Q: What does r2SCAN-D4/SMD//B3LYP-D4 give for the reaction of HF with Si(OH)3–OSiH3 (model compound for SiO2) that cleaves the Si–O linkage in aqueous solution (4 further explicit waters, etchant at 1 mol/L, associative path) (remark: this method missed its lab check; the change with temperature is unreliable)?
A: The log10(k_Eyring/s⁻¹) per bond at 80 °C with 1 mol/L etchant is 3.9.

Q: What does LC-ωPBE-D3(BJ)/SMD//B3LYP-D4 give for the aqueous cleavage of the Si-O bond of Si(OSiH3)2F-OSiH3 (a cluster model of SiO2) by OH⁻ (3 further explicit waters, etchant at 1 mol/L, associative path) (remark: this method missed its lab check; the change with temperature is unreliable)?
A: The log10(k_Eyring/s⁻¹) per bond at 80 °C with 1 mol/L etchant is 4.4.

Task: estimate the r2SCAN-D4/SMD//B3LYP-D4 result for the aqueous cleavage of the Y-O bond of YCl2(H2O)-OY(OH)2(H2O) (a cluster model of Y2O3) by OH⁻ (3 further explicit waters, etchant at 1 mol/L, hydrolysis) (remark: this method missed its lab check; the change with temperature is unreliable; rough, as its top isn't a saddle; the metal has fewer neighbors than in many solids, so may react far more easily than its film; the metal may hold too few waters; ωB97M-V's barriers on metals are below measured ones; forms with a further bridge, which can be much lower, were left out).
Answer: log10(k_Eyring/s⁻¹) per bond at 80 °C with 1 mol/L etchant 5.7

Task: estimate the LC-ωPBE-D3(BJ)/SMD//B3LYP-D4 result for the aqueous cleavage of the Si-N bond of Si(NH2)2(OH)-NHSiH3 (a cluster model of silicon nitride) by NH2OH (by its O) (3 further explicit waters, etchant at 1 mol/L, associative path) (remark: this method missed its lab check; the change with temperature is unreliable; probably overstates the barrier, as another protonated group would leave first; ωB97M-V's Si-N barriers are far below those from measured etch rates).
Answer: log10(k_Eyring/s⁻¹) per bond at 80 °C with 1 mol/L etchant 3.1

Task: estimate the LC-ωPBE-D3(BJ)/SMD//B3LYP-D4 result for the aqueous cleavage of the Si-O bond of SiF2-O in the ring SiF2O(SiH2O)3 (a cluster model of SiO2) by OH⁻ (3 further explicit waters, etchant at 1 mol/L, associative path) (remark: this method missed its lab check; the change with temperature is unreliable).
Answer: log10(k_Eyring/s⁻¹) per bond at 80 °C with 1 mol/L etchant 2.8

Q: What does r2SCAN-D4/SMD//B3LYP-D4 give for the aqueous cleavage of the Ge-Si bond of GeH(SiH3)2-SiH3 (a cluster model of SiGe) by HF2⁻ (3 further explicit waters, etchant at 1 mol/L, direct path with no adduct) (remark: this method missed its lab check; the change with temperature is unreliable; ωB97M-V's barriers for Ge and SiGe are far above those from measured etch rates)?
A: The log10(k_Eyring/s⁻¹) per bond at 80 °C with 1 mol/L etchant is -12.9.

Task: estimate the ωB97M-V/C-PCM//B3LYP-D4 result for the aqueous cleavage of the Sb-O bond of Sb(OH)2-OSb(OH)2 (a cluster model of the native oxide of a III-V compound of Sb) by F⁻ (3 further explicit waters, etchant at 1 mol/L, associative path) (remark: this method missed its lab check; the change with temperature is unreliable).
Answer: log10(k_Eyring/s⁻¹) per bond at 80 °C with 1 mol/L etchant 4.6

Q: What does r2SCAN-D4/SMD//B3LYP-D4 give for the aqueous cleavage of the Si-O bond of Si(CH3)3-OSi(OH)3 (a cluster model of a silylated oxide or low-k film) by F⁻ with NH4⁺ (3 further explicit waters, etchant at 1 mol/L, its parts already together, associative path) (remark: this method missed its lab check; the change with temperature is unreliable)?
A: The base-10 logarithm of the per-bond Eyring rate in s⁻¹ at 80 °C and a pre-associated etchant concentration of 1 mol L⁻¹ is -1.6.